amorphous In-Ga-Zn oxide (In:Ga:Zn = 2:1:3), O atom (bonded to 2 In and 1 Zn; 3.33 Å from the defect) at an O vacancy holding two H (charge +2; as one H on metal and a hydroxyl; the missing O was bonded to 3 In and 1 Zn; nearest metals In at 2.1 Å, In at 2.1 Å, Zn at 2.5 Å, In at 2.6 Å and Zn at 3.2 Å) / r²SCAN (remark: not checked against measurements; a learned potential made the glass; without the cell's charged background, about 0.2 eV higher per unit of positive charge; with the core hole its sign may differ) / initial-state O 1s core-level binding energy shift relative to the O average in the defect-free film 0.56 eV / change in the atom's initial-state O 1s binding energy on introducing the defect 0.37 eV
amorphous Ga-Zn oxide (Ga:Zn = 5:1), O atom (bonded to 3 Ga; 3.01 Å from the defect) at interstitial H (charge +1; as a hydroxyl; nearest metals Ga at 2.4 Å, Ga at 2.5 Å, Ga at 2.7 Å, Ga at 3.1 Å and Ga at 3.4 Å) / r²SCAN (remark: not checked against measurements; a learned potential made the glass; includes a lasting rearrangement of the glass; without the cell's charged background, about 0.2 eV higher per unit of positive charge; with the core hole its sign may differ) / initial-state O 1s core-level binding energy shift relative to the O average in the defect-free film 0.44 eV / change in the atom's initial-state O 1s binding energy on introducing the defect 0.25 eV
amorphous ternary oxide containing gallium and zinc in a mole ratio of 2 to 1, O atom (bonded to 2 Ga and 1 Zn; 3.02 Å from the defect) at an O vacancy (charge 0; the missing O was bonded to 2 Ga and 1 Zn; nearest metals Zn at 1.3 Å, Ga at 1.6 Å, Ga at 2.8 Å, Ga at 3.2 Å and Ga at 3.5 Å) / r²SCAN (remark: not checked against measurements; a learned potential made the glass; includes a lasting rearrangement of the glass; with the core hole its sign may differ) / initial-state O 1s core-level binding energy shift relative to the O average in the defect-free film 0.20 eV / change in the atom's initial-state O 1s binding energy on introducing the defect -0.09 eV
amorphous ternary oxide containing indium and zinc in a mole ratio of 2 to 1, O atom (bonded to 4 In; 2.98 Å from the defect) at interstitial H (charge +1; as a hydroxyl; nearest metals In at 2.6 Å, In at 2.7 Å, In at 2.8 Å, In at 2.9 Å and In at 3.0 Å) / r²SCAN (remark: not checked against measurements; a learned potential made the glass; without the cell's charged background, about 0.2 eV higher per unit of positive charge; with the core hole its sign may differ) / initial-state O 1s core-level binding energy shift relative to the O average in the defect-free film 0.64 eV / change in the atom's initial-state O 1s binding energy on introducing the defect 0.14 eV